Computed values

Formula & System & Functional & Remark & Hf-F distance at the transition state (a bond that the reaction forms) [Å] & F-H distance at the transition state (a bond that the reaction breaks) [Å] & Lower bound on the transition state's imaginary frequency [cm-1] \\
\hline
bare amorphous HfO$_2$ surface & etch step *HfF3 + HF(g) → *HfF3-F + H (on 1 O) (HF splitting its H-F bond; once the site has reacted with 3 HF), lateral cell area of 1.19 nm² & r2SCAN+rVV10 & one patch of a glass that a learned potential made & 2.78 & 0.95 & 70 \\